Computed values

WTiSi4 (Amm2, No. 38) (+0.8% biaxial strain in the (001) plane) was studied in PBE, where its average volume per atom equals 14 A^3/atom.
CaGe (Cmcm, No. 63) was studied in r2SCAN, where its average volume per atom equals 25 A^3/atom.
NbTa2C3 (C2/m, No. 12) (+1.6% uniaxial strain along [001]) was studied in PET-OMat-S (machine-learned potential), where its average volume per atom equals 11 A^3/atom.
TaNb3CN2 (I4mm, No. 107) (at 6 GPa) was studied in MACE-MPA-0 (machine-learned potential), where its average volume per atom equals 12 A^3/atom.